## two-dimensional GeS monolayer with the SnS-type lattice, with -2% strain applied along armchair at constant zigzag lattice parameter, initialized polar and then relaxed
HSE06 on r2SCAN+rVV10 geometries results
remark: not checked against measurements
2D electric polarization in the plane of the sheet: 537 pC/m
Z_eff per metal atom over its polar displacement: 4.2 e

## an SnS-type monolayer of GeSe, relaxed from a polar start
HSE06 on r2SCAN+rVV10 geometries results
remark: not checked against measurements
2D electric polarization in the plane of the sheet: 489 pC/m
Z_eff per metal atom over its polar displacement: 4.6 e

## an NbOI2-type monolayer of NbOI2, at +2% biaxial strain, relaxed from a polar start
HSE06 on r2SCAN+rVV10 geometries results
remark: not checked against measurements
2D electric polarization in the plane of the sheet: 165 pC/m
Z_eff per metal atom over its polar displacement: 8.6 e

## an SnS-type monolayer of SnSe, at +2% biaxial strain, relaxed from a polar start
HSE06 on r2SCAN+rVV10 geometries results
remark: not checked against measurements
2D electric polarization in the plane of the sheet: 321 pC/m
Z_eff per metal atom over its polar displacement: 4.5 e

## SnS-type monolayer SnS, ε_biaxial = +4%, optimised from a polar initial guess
HSE06 on r2SCAN+rVV10 geometries results
remark: not checked against measurements
2D electric polarization in the plane of the sheet: 362 pC/m
Z_eff per metal atom over its polar displacement: 3.8 e

## two-dimensional NbOBr2 monolayer with the NbOI2-type lattice, at +4% strain along the metal-oxygen chain axis with the other axis held, relaxed from a polar start
HSE06 on r2SCAN+rVV10 geometries results
remark: not checked against measurements
2D electric polarization in the plane of the sheet: 221 pC/m
Z_eff per metal atom over its polar displacement: 8.2 e

## two-dimensional NbOCl2 monolayer with the NbOI2-type lattice, structure relaxed starting from a polar configuration
HSE06 on r2SCAN+rVV10 geometries results
remark: not checked against measurements
2D electric polarization in the plane of the sheet: 140 pC/m
Z_eff per metal atom over its polar displacement: 9.6 e